Computed values

Crystal & Symmetry & Method & ΔEf [eV per atom] \\
\hline
orthorhombic NdCo2Ga4 & Cmcm & DFT (PBE) & -0.35 \\